Computed values

When a neutral H vacancy in ScHCl in R-3m (24-atom cell, from the pure elements) is calculated with optB88-vdW (remark: doubtful: it includes the strain energy of another functional's geometry), the defect formation energy is 1.05 eV.
We ran LAK on neutral Si_i in Hf2RuSi2 in P4/mbm (30-atom cell, from the pure elements) (remark: doubtful: it includes the strain energy of another functional's geometry) and found that its defect formation energy is 2.19 eV.
When a neutral Pt vacancy (next to 3 Sm and 6 Sn) in SmPtSn in P-62m (27-atom cell, from the pure elements) is calculated with DFT-PBEsol, the defect formation energy is 2.34 eV.
We ran DFT-r2SCAN on neutral Li_i in LiVO2 in I4_1/amd (32-atom cell, from the pure elements) and found that its defect formation energy is 1.15 eV.
When neutral Hf_i in CuInHf2O6 in R3 (70-atom cell, from the pure elements) is calculated with N12 (remark: doubtful: it includes the strain energy of another functional's geometry), the defect formation energy is 0.43 eV.
We ran PET-MAD-S 1.6 (machine-learned potential) on neutral Al_Zr in Zr2NiAl8 in P4/mmm (33-atom cell, from the pure elements) and found that its defect formation energy is 2.35 eV.
We ran WC on neutral Cu_Al (8-fold site) in Co3CuAl4 in P4/mmm (32-atom cell, from the pure elements) (remark: doubtful: it includes the strain energy of another functional's geometry) and found that its defect formation energy is 1.64 eV.
We ran r2SCAN+SOC on neutral V_Au in PtPd3Au2 in P4/mmm (24-atom cell, from the pure elements) and found that its defect formation energy is 1.29 eV.